Calculated properties

[HSE06 + spin-orbit coupling] Ga0.6875In0.3125As/GaSb0.5P0.5 heterostructure, (001) orientation, at the in-plane lattice constant of In0.625Ga0.375P: electron barrier from the first layer into the second = 0.725 eV, hole barrier from the first layer into the second = -0.242 eV, calculated first layer's gap = 0.840 eV, calculated second layer's gap = 1.32 eV